Computed values

r2SCAN+rVV10 with HSE06 band edges gives delafossite PtCoO₂(0001) on a monoclinic strontium metasilicate (101̄) substrate (remark: this method failed a lab check: a barrier's change between two metals on one substrate) a Schottky barrier Φn of 2.51 eV and a Schottky barrier Φp of 3.95 eV.
r2SCAN with hybrid band edges predicts that the gallium nitride/a-Zn₀.₆B₀.₄O₁.₂ interface (remark: a learned potential made the glass; this method failed a lab check: barrier for electrons) has a conduction band offset (Zn₀.₆B₀.₄O₁.₂ relative to GaN) of 1.33 eV.